Calculated properties

With rev-vdW-DF2, we obtain for Al substituting for Te (3-fold site) in Te6O11Br2 (Cmcm) (1 in 12) (remark: doubtful: the moment doesn't fit the electron count, so bands are partly filled on this k-mesh) a net spin magnetic moment per cell of 0.600 μ_B and a maximum site-projected spin moment of 0.064 μ_B.

Calculations on vanadium at the Zr position in ZrS3 (P21/m) (under +2% of biaxial strain in the (001) plane, 25% V) with DFT (LDA) yield a net spin magnetic moment per cell of 1 μ_B and a maximum site-projected spin moment of 1.068 μ_B.

With DFT-PBEsol, we obtain for a neutral Zn-site vacancy in MgZnO2 (P3m1) (under +1.5% of biaxial strain in the (0001) plane, 36-atom cell) a net spin magnetic moment per cell of 2 μ_B and a maximum site-projected spin moment of 0.282 μ_B.

Calculations on Sb at the Se position (site 1 of 3) in Al2Se3 (Cc) (16.7% Sb) with DFT-PBEsol (remark: doubtful) yield a net spin magnetic moment per cell of 0.366 μ_B and a maximum site-projected spin moment of 0.101 μ_B.

Calculations on a neutral Ga-site vacancy (next to 4 P) in Ga3P2As (I-4m2) (30-atom cell) with DFT-PBEsol yield a net spin magnetic moment per cell of 0.925 μ_B and a maximum site-projected spin moment of 0.124 μ_B.

Calculations on a neutral In vacancy (site 2 of 3) in InAlAs2 (P1) (24-atom cell) with DFT-r2SCAN (remark: doubtful) yield a net spin magnetic moment per cell of 0.497 μ_B and a maximum site-projected spin moment of 0.130 μ_B.

Calculations on a neutral Ge-site vacancy in phenacite-type Ge3N4 (28-atom cell) with DFT (LDA) (remark: doubtful: the moment doesn't fit the electron count, so bands are partly filled on this k-mesh) yield a net spin magnetic moment per cell of 3.618 μ_B and a maximum site-projected spin moment of 0.682 μ_B.

With DFT (LDA), we obtain for Sn substituting for Ga (site 1 of 2) in GaAl2N3 (R3) (1 in 8) (remark: doubtful) a net spin magnetic moment per cell of 0.481 μ_B and a maximum site-projected spin moment of 0.071 μ_B.

Calculations on a neutral Sn vacancy in H4SnN2F2 (C2/m) (36-atom cell) with vdW-DF yield a net spin magnetic moment per cell of 4 μ_B and a maximum site-projected spin moment of 0.723 μ_B.

Calculations on a neutral P-site vacancy in ZB InP (32-atom cell) with WC (remark: doubtful) yield a net spin magnetic moment per cell of 0.333 μ_B and a maximum site-projected spin moment of 0.013 μ_B.

With DFT-PBEsol, we obtain for a neutral Ga-site vacancy (site 1 of 2) in Ga2Al3P5 (Cm) (30-atom cell) (remark: doubtful: the moment doesn't fit the electron count, so bands are partly filled on this k-mesh) a net spin magnetic moment per cell of 1.375 μ_B and a maximum site-projected spin moment of 0.192 μ_B.

With DFT-PBE, we obtain for a neutral As interstitial in Ga4Al2As5Sb (P3m1) (36-atom cell) (remark: doubtful) a net spin magnetic moment per cell of 0.125 μ_B and a maximum site-projected spin moment of 0.026 μ_B.